aqueous [Co(CH2N5)(H2O)5]⁺, octahedral, quartet, ligand bound by 1 ring N; ligand, in any protonation state: 5-aminotetrazolate / ωB97M-V/SMD//B3LYP-D4 with no outer waters / HOMO energy: -9.350 eV / ε_LUMO (orbital may be diffuse): 0.487 eV / gas-to-solution transfer energy (continuum solvent model): -404.5 kJ mol⁻¹ / total dipole moment (COM origin): 19.03 D
bare TiN(100) surface, surface Ti atom (bonded to 5 N, and to Cl of the adsorbate; level with the adsorbate-free surface's top heavy atom; one of 4 alike) beside intact adsorbed ZrCl4, adsorbate coverage of 0.86 per nm² / r²SCAN+rVV10 / minimum Ti–N bond length: 2.06 Å / length of the longest titanium–nitrogen bond: 2.21 Å / Ti–Cl(ads) bond length: 2.58 Å
amorphous In-Ga-O with In:Ga = 1:5, O atom (bonded to 1 In and 3 Ga; 3.26 Å from the defect) at an O vacancy (charge +2; the missing O was bonded to 3 Ga; nearest metals Ga at 2.0 Å, Ga at 2.2 Å, Ga at 2.3 Å, Ga at 3.2 Å and Ga at 3.9 Å) / HSE06 on r²SCAN geometries (remark: such values missed their lab check; a learned potential made the glass) / C_Q(¹⁷O): -1.63 MHz
the reaction SiCl3N(CH3)2* → N(CH3)2* + SiCl3* on Si-terminated tetragonal MoSi2(112) / r²SCAN+rVV10//rev-vdW-DF2 (remark: the same calculation in rev-vdW-DF2 missed its lab check; a lower path, on which other bonds change too, may exist; only an estimate, as no saddle converged) / Ea from the adsorbed reactant: 1.19 eV / transition-state level on the energy profile, with the gas-phase reactant as zero: 0.15 eV
gaseous Mo(NH2)2⁺, cation of: diamidomolybdenum / ωB97M-V//ωB97X-D3(BJ) / multiplicity of the most stable spin state: 4
acac ligand loss from AlH(acac)* to give AlH* and acac* on IrAl(110) with Al/Ir termination, acac: acetylacetonate / harmonic transition-state theory on optB88-vdW//rev-vdW-DF2 (remark: the same calculation in rev-vdW-DF2 missed its lab check on barriers; the saddle has no imaginary mode on a rigid slab; the surface itself rearranges; the barrier may be far too high, as the path may not begin at the reactant's lowest pose) / log10 of the reverse rate constant in s⁻¹ at 300 °C, per site at unit coverages: 9.3
methylated amorphous SiO2 (a model of SiOCH), with 2.8 Si-CH3 and 1.4 OH per nm², reaction O-H* + Si2H6 → O-SiH3* + SiH4, 1.45 nm² cell, gas at 10 Pa / transition-state theory on HSE06-D3(BJ)//r²SCAN+rVV10 (remark: r2SCAN+rVV10 missed its lab check on sticking probabilities; one patch of a glass that a learned potential made; the slab may have a lower form; with estimated vibrations) / log10 of the first-order rate constant for reaction of the adsorbed species, in s⁻¹, at 250 °C: -5.9
the gas-phase dissociation SnFCl3 → SnCl3 + F / ωB97M-V//ωB97X-D3(BJ) (remark: not checked against measurements) / dissociation energy at 0 K: 4.60 eV
monoclinic HfO2 (space group P2_1/c, monoclinic), interstitial Ir atom (Ir_i), overall spin moment 0 μB when the defect charge is +1, 1 μB when it is 0 / hybrid DFT (HSE06) (remark: one charge is never the lowest (negative U); from an extrapolated curve; such values missed their lab check) / relaxation energy in charge state 0, from the equilibrium geometry of charge state +1: 1.48 eV / Huang–Rhys factor in charge state 0, starting from the geometry of charge state +1: 69
OSG (SiCOH) with two methyl groups per three Si atoms (modeled as Si27C18O45H54), reaction Si-CH3 + H2S → Si-SH + CH4 of one molecule with one Si-CH3 bond, attack on Si bonded to 3 O and 1 C, cleaving one 1.83 Å bond to C that carries 3 H and 1 Si, at 111°, 111° and 111° to that bond, site chosen for low TS energy / r²SCAN+rVV10 (remark: the glass is a bond-switching model) / change in zero-point energy on forming the prereaction complex from the gas-phase molecule and the empty glass: 0.07 eV / zero-point energy correction to the transition-state energy relative to the free gas and the empty glass: 0.02 eV / zero-point energy correction to the energy of reaction (from the gas-phase molecule and the empty glass, with the by-product released as free gas): 0.08 eV
fcc Rh(111)/O/fcc Rh(111) junction with 3.6 O atoms per nm², stacking from bottom to top, close-packed rows parallel, leads aligned / DFT (r2SCAN) (remark: an idealized interface) / average Bader charge of O atoms in the interlayer: -0.79 e / min. O-Rh interatomic distance, d_min: 1.94 Å
the gas-phase dissociative electron attachment e⁻ + PCl2(NHMe) → PCl(NHMe) + Cl⁻ / ωB97M-V//ωB97X-D3(BJ) (remark: not checked against measurements) / Eth (thermochemical, 0 K): -0.01 eV
bare Cu(111), bis(ethylcyclopentadienyl)ruthenium adsorbed on a full inhibitor layer of 3-hexyne (bound by hexyne → C6H9* + ½ H2; 2.7 per nm²), 1.48 nm² cell / transition-state theory on r²SCAN+rVV10 (remark: not checked against measurements; with estimated vibrations) / kB T² d ln k_des/dT for molecular desorption at 250 °C: 0.56 eV / log10 of the prefactor of molecular desorption in s⁻¹ at 250 °C: 18.2 / log10[k_des,mol (s⁻¹)] at 150 °C: 11.5 / log10[k_des,mol (s⁻¹)] at 250 °C: 12.8
diamond cubic Si (space group Fd-3m, cubic), interstitial Ti atom (Ti_i), charge state +1, 3 unpaired electrons, free-carrier scattering neglected, defect concentration 1 × 10²⁰ cm⁻³ / PBEsol (partly with r²SCAN force constants) + T-matrix and Boltzmann transport (remark: the same calculation in r2SCAN missed its lab check on dopants that give free carriers; leaves out scattering by the defect's spin or reorientation) / κL (300 K, boundary MFP 20 nm): 11.5 W m-1 K-1 / κL (300 K, boundary MFP 100 nm): 22.2 W m-1 K-1 / κL (300 K, boundary MFP 1000 nm): 40.3 W m-1 K-1
Cl atom transfer from adsorbed SiClN(CH3)2 to the Si-terminated C54-TiSi2(111) surface, leaving SiN(CH3)2* / RPBE//rev-vdW-DF2 (remark: not checked against measurements) / ΔE_rxn (species adsorbed separately): 0.32 eV
Nb(CH3)2Cl(ads) → Nb(CH3)Cl(ads) + CH3(ads) on NbSi2(10-12) with Si termination / optB88-vdW//rev-vdW-DF2 (remark: the same calculation in rev-vdW-DF2 missed its lab check; the surface itself rearranges) / Ea from the adsorbed reactant: 0.46 eV
zinc-blende InSb (space group F-43m, cubic), Ga at the In position (Ga_In), using elemental reference phases for the atomic chemical potentials / hybrid DFT (HSE06) (remark: an unsure finite-size correction; not checked against measurements) / defect formation energy with EF halfway between the VBM and CBM: 0.01 eV / thermodynamically stable charge state at EF = E_VBM + Eg/2: 0.00 e / E_form at the VBM (q = 0): 0.01 eV
amorphous In-Zn-O with In:Zn = 1:5, Zn atom (bonded to 3 O; to 4 O without the defect; 2.38 Å from the defect) at an O vacancy (charge 0; the missing O was bonded to 1 In and 4 Zn; nearest metals Zn at 1.7 Å, Zn at 1.7 Å, In at 2.3 Å, Zn at 2.3 Å and Zn at 2.4 Å) / DFT (r2SCAN) (remark: not checked against measurements; a learned potential made the glass; it may ionize in a larger cell; with the core hole its sign may differ) / initial-state ΔBE(Zn 1s) vs. the Zn mean in the defect-free film: 0.74 eV / Zn 1s binding energy shift in the initial-state approximation, relative to the same atom without the defect: 0.50 eV
HfMoSi (space group Pnma, orthorhombic), DFT-r2SCAN optimised structure, b0 < a0 < c0 / hybrid DFT (HSE06) / ⟨vF⟩: 5.02 ×10⁵ m/s
rutile TiO2 with 1 Al for Ti and 1 Ta for Ti in 8 formula units, lowest arrangement found, (110) film clamped to the lattice of IrO2, space group Cm, the ideal rutile cell's axes a ≤ b / PBEsol on r²SCAN+rVV10 geometries (remark: not checked against measurements; for one orientation of the dopants) / site-averaged aa component of the Ta Born effective charge tensor: 7.13 e / mean Born charge of tantalum in the b direction: 7.13 e / mean Ta Born charge Z* parallel to the c axis: 8.00 e / site-averaged aa component of the O Born effective charge tensor: -2.93 e / mean Born charge of oxygen in the b direction: -2.93 e / mean O Born charge Z* parallel to the c axis: -3.17 e
one Cu atom on free-standing monolayer h-BN with a single B vacancy, at 4% biaxial tension, at the transition state for passing through / r²SCAN+rVV10 / magnitude of z relative to the sheet midplane: 0.00 Å / atoms-in-molecules (AIM) charge on Cu: 1.03 e / Hirshfeld moment on Cu: 0.82 μB / total magnetisation: 2 μB / shortest copper–nitrogen distance: 1.79 Å / sheet deformation energy: 0.19 eV
amorphous In-Ga-Zn-O (In:Ga:Zn = 2:2:1), In atom (bonded to 6 O; 2.86 Å from the defect) at interstitial H (charge +1; as a hydroxyl; nearest metals In at 2.6 Å, In at 2.8 Å, In at 2.9 Å, In at 3.0 Å and Ga at 3.1 Å) / DFT (r2SCAN) (remark: not checked against measurements; a learned potential made the glass; without the cell's charged background, about 0.2 eV higher per unit of positive charge; with the core hole its sign may differ) / initial-state ΔBE(In 1s) vs. the In mean in the defect-free film: 0.08 eV / In 1s binding energy shift in the initial-state approximation, relative to the same atom without the defect: -0.04 eV
Mo3Si (space group Pm-3n, cubic), W at the Si position (W_Si) / RPBE (remark: not checked against measurements) / ΔEf relative to the most stable W site (Mo-rich limit set by E_f = 0 for a native defect): 0.00 eV / ΔEf relative to the most stable W site (Si-rich limit set by E_f = 0 for a native defect): 3.10 eV / formation energy relative to the most stable W site, at the midpoint of the chemical potential range: 1.36 eV
amorphous In-Ga-Zn oxide (In:Ga:Zn = 1:1:2), O atom (bonded to 2 In and 2 Zn; 3.92 Å from the defect) at an O vacancy (charge +2; the missing O was bonded to 3 In and 1 Zn; nearest metals In at 2.1 Å, In at 2.2 Å, Zn at 2.4 Å, In at 2.8 Å and Zn at 3.5 Å) / LAK on r²SCAN geometries (remark: such values missed their lab check; a learned potential made the glass; includes a lasting rearrangement of the glass; the sign means little, as η is near 1) / C_Q(¹⁷O): -2.40 MHz
ZrO2:Ca (3.12 cat%) in the monoclinic P21/c phase with compensating V_O on 1.56% of sites, polar-phase (111) in-plane lattice, ε∥ = +1%, this phase in its lowest-energy epitaxial orientation, single quasirandom Zr31CaO63 supercell / r²SCAN+rVV10 / average effective coordination number of Ca: 5.9 / mean bond length around Ca: 2.275 Å / average effective coordination number of Zr: 6.6 / mean bond length around Zr: 2.133 Å / average effective coordination number of O: 3.3 / mean bond length around O: 2.131 Å
gas-phase dissociation MoO2Cl2(NHMe2) → MoO2Cl2 + HNMe2 / B2GP-PLYP-D3(BJ)//ωB97X-D3(BJ) (remark: not checked against measurements) / dissociation energy at 0 K: 1.01 eV
a-InGaZnO4 at a low density of 5.24 g/cm³, O atom (bonded to 2 In and 1 Zn; 3.59 Å from the defect) at an O vacancy holding one H (charge -1; as H on metal; the missing O was bonded to 2 In and 2 Zn; nearest metals In at 1.7 Å, Zn at 1.8 Å, In at 2.1 Å, Zn at 2.3 Å and Ga at 3.4 Å) / DFT (r2SCAN) (remark: not checked against measurements; a learned potential made the glass; it may ionize in a larger cell; metals trap two of the electrons, and in HSE06 such forms are almost never as stable as charge +1; without the cell's charged background, about 0.2 eV higher per unit of positive charge; with the core hole its sign may differ) / initial-state ΔBE(O 1s) vs. the O mean in the defect-free film: -1.09 eV / O 1s binding energy shift in the initial-state approximation, relative to the same atom without the defect: -0.35 eV
surface reaction SiClF3* → SiClF2* + F* on the Si-terminated PtSi(011) surface (axes b < a < c) / optB88-vdW//rev-vdW-DF2 (remark: not checked against measurements) / ΔE_rxn (species adsorbed separately): -1.10 eV
surface step AlI* + H* → Al* + HI* on the Al/Sc-terminated Al3Sc(111) surface / harmonic transition-state theory on r²SCAN+rVV10//rev-vdW-DF2 (remark: the same calculation in rev-vdW-DF2 missed its lab check on barriers; only an estimate, as no saddle converged) / log₁₀(k1/s⁻¹), forward step, per site with θ = 1 for each adsorbed reactant, T = 200 °C: -13.5 / log₁₀(k1/s⁻¹), forward step, per site with θ = 1 for each adsorbed reactant, T = 300 °C: -8.9 / log₁₀(k1/s⁻¹), forward step, per site with θ = 1 for each adsorbed reactant, T = 400 °C: -5.6 / log10 of the reverse rate constant in s⁻¹ at 300 °C, per site at unit coverages: 5.9
HfNCl3* → HfNCl2* + Cl* on Hf/N-terminated HfN(100) / harmonic transition-state theory on RPBE//rev-vdW-DF2 (remark: the program warned about an electronic state) / log10(k1/s⁻¹), forward step, T = 200 °C: 6.7 / log10(k1/s⁻¹), forward step, T = 300 °C: 7.7 / log10(k1/s⁻¹), forward step, T = 400 °C: 8.5 / log10 of the reverse rate constant in s⁻¹ at 300 °C, per site at unit coverages: 8.6
amorphous In-Ga-Zn-O (In:Ga:Zn = 1:3:2), O atom (bonded to 2 Ga and 1 Zn at 1.83 to 1.90 Å), melt-quench model no. 7, without defects / LAK on r²SCAN geometries (remark: such values missed their lab check; a learned potential made the glass) / C_Q(¹⁷O): 4.51 MHz
Mo(110), with half a layer of O in threefold hollows (2×1), surface Mo atom (bonded to O and 10 Mo, and to C of the adsorbate; 1.1 Å below the adsorbate-free surface's top heavy atom; one of 2 alike) beside reacted AlMe2Cl (split into CH3AlCl (on Mo and O) and CH3 (on Mo)), coverage 0.89 per nm² / PBEsol ΔSCF on r²SCAN+rVV10 geometries (remark: its lab check passed, but had no case like this; other products may be lower) / molybdenum 3d5/2 electron binding energy below the Fermi level after calibration against a single experimental peak: 227.96 eV / Mo 3d5/2 CLS relative to the substrate component: 0.06 eV